Simulation summary

At the LAK on r²SCAN geometries level, Zr-doped SnO2 (P42/mnm, 4.17% of Sn sites substituted, 1.1×10²¹ cm⁻³) (periodic array of neutral dopants, at the undoped r2SCAN lattice, no spin-orbit coupling) (remark: not checked against measurements) shows a mean energy of the lowest Zr d level in the conduction band (above the valence band edge) of 4.62 eV, a bottom of the lowest Zr d level in the conduction band (above the valence band edge) of 4.42 eV, a top of the lowest Zr d level in the conduction band (above the valence band edge) of 4.69 eV, a filling of the lowest Zr d level in the conduction band of 0.0 % and a share on Zr of the lowest Zr d level in the conduction band of 56 %.
At the TASK on r²SCAN geometries level, β-Ga2O3 (C2/m) with Zr on 8.33% of the Ga sites (3.2×10²¹ cm⁻³) (periodic array of neutral dopants, site beside 6 O, at the undoped r2SCAN lattice, no spin-orbit coupling) (remark: not checked against measurements; dopant states pin the Fermi level, so the carrier count is an estimate) shows a mean energy of the lowest Zr d level in the conduction band (above the valence band edge) of 5.95 eV, a bottom of the lowest Zr d level in the conduction band (above the valence band edge) of 5.80 eV, a top of the lowest Zr d level in the conduction band (above the valence band edge) of 6.04 eV, a filling of the lowest Zr d level in the conduction band of 9 % and a share on Zr of the lowest Zr d level in the conduction band of 69 %.
At the LAK on r²SCAN geometries level, SnO2 (P42/mnm) with Zr on 2.08% of the Sn sites (5.7×10²⁰ cm⁻³) (periodic array of neutral dopants, at the undoped r2SCAN lattice, no spin-orbit coupling) (remark: not checked against measurements) shows a mean energy of the lowest Zr d level in the conduction band (above the valence band edge) of 4.64 eV, a bottom of the lowest Zr d level in the conduction band (above the valence band edge) of 4.55 eV, a top of the lowest Zr d level in the conduction band (above the valence band edge) of 4.79 eV, a filling of the lowest Zr d level in the conduction band of 0.0 % and a share on Zr of the lowest Zr d level in the conduction band of 51 %.